orthorhombic Ba<sub>3</sub>CrN<sub>3</sub> in #63 / MACE-MPA-0 (machine-learned potential) / lowest zone-centre optic mode frequency (negative when imaginary): 40.50 cm⁻¹
Rh7Co in Fm-3m / HISS (remark: not the ground state) / lowest zone-centre optic mode frequency (negative when imaginary): 129.2 cm⁻¹
1T-platinum diselenide in #164, +2.25% biaxial strain in the (0001) plane / rev-vdW-DF2 / lowest zone-centre optic mode frequency (negative when imaginary): 150.8 cm⁻¹
tetragonal Sc<sub>3</sub>Rh<sub>2</sub>Pt in #123 / HSE / lowest zone-centre optic mode frequency (negative when imaginary): 83.61 cm⁻¹
rhombohedral PdPbCl<sub>6</sub> in #166 / LDA (remark: doubtful: it relaxed to a cell whose proportions differ from the given one's by over 8%) / lowest zone-centre optic mode frequency (negative when imaginary): -82.24 cm⁻¹
cubic Y<sub>6</sub>In<sub>2</sub>O in #225 / MACE-MPA-0 (machine-learned potential) / lowest zone-centre optic mode frequency (negative when imaginary): 49.44 cm⁻¹
tetragonal Fe<sub>9</sub>Co<sub>2</sub>Mn in #123 / GGA-PBEsol / lowest zone-centre optic mode frequency (negative when imaginary): 154.8 cm⁻¹
antiperovskite La3InN in Pm-3m, +4.5% biaxial strain in the (001) plane, other dimensions held / AM05 / lowest zone-centre optic mode frequency (negative when imaginary): 74.72 cm⁻¹
YPb3 in Pm-3m / rev-vdW-DF2 / lowest zone-centre optic mode frequency (negative when imaginary): 62.16 cm⁻¹
Ti5Ga in Cmmm / MACE-MPA-0 (machine-learned potential) / lowest zone-centre optic mode frequency (negative when imaginary): 125.8 cm⁻¹
orthorhombic BaYLiTe<sub>3</sub> in #63 / GGA-PBEsol / lowest zone-centre optic mode frequency (negative when imaginary): 34.91 cm⁻¹
trigonal Fe<sub>2</sub>Ga<sub>3</sub> in #164 / r²SCAN / lowest zone-centre optic mode frequency (negative when imaginary): 84.87 cm⁻¹
AgMnTiTe4 in Imma / MACE-MPA-0 (machine-learned potential) / lowest zone-centre optic mode frequency (negative when imaginary): 20.34 cm⁻¹
tetragonal Pb<sub>4</sub>CuSe<sub>2</sub>Te<sub>3</sub> in #107 / PET-OMat-S (machine-learned potential) / lowest zone-centre optic mode frequency (negative when imaginary): -78.26 cm⁻¹
trigonal Sn<sub>6</sub>Ge<sub>5</sub>C in #156 / PET-MAD-S 1.6 (machine-learned potential) / lowest zone-centre optic mode frequency (negative when imaginary): 24.53 cm⁻¹
Ta2NbMo6 in C2/m / PET-OMat-S (machine-learned potential) / lowest zone-centre optic mode frequency (negative when imaginary): 129.3 cm⁻¹